First-principles data

r²SCAN+U run on ScU3O10 (P-1) finished: mean Sc Bader volume = 8.5 Å^3, mean U Bader volume = 15.0 Å^3, mean O Bader volume = 15.6 Å^3
r²SCAN run on FePtAs6 (C2/m) finished: mean Fe Bader volume = 11.3 Å^3, mean Pt Bader volume = 19.9 Å^3, mean As Bader volume = 19.4 Å^3
r²SCAN run on Zn3BeO4 (I-42m) finished: mean Zn Bader volume = 10.1 Å^3, mean Be Bader volume = 1.4 Å^3, mean O Bader volume = 12.7 Å^3
r²SCAN run on Mg6IrPt5 (Cmmm) finished: mean Mg Bader volume = 5.0 Å^3, mean Ir Bader volume = 25.9 Å^3, mean Pt Bader volume = 25.5 Å^3
r²SCAN+U run on Bi2NiRuO8 (Cmmm) finished: mean Bi Bader volume = 13.2 Å^3, mean Ni Bader volume = 9.2 Å^3, mean Ru Bader volume = 10.6 Å^3, mean O Bader volume = 12.5 Å^3
r²SCAN run on Sr2AlSn2 (Ibam) finished: mean Sr Bader volume = 22.7 Å^3, mean Al Bader volume = 15.0 Å^3, mean Sn Bader volume = 53.0 Å^3
r²SCAN+rVV10 run on H2Se (Pbcm) finished: mean H Bader volume = 7.5 Å^3, mean Se Bader volume = 33.6 Å^3
r²SCAN run on BaInGa (P-6m2) finished: mean Ba Bader volume = 31.1 Å^3, mean In Bader volume = 35.5 Å^3, mean Ga Bader volume = 31.4 Å^3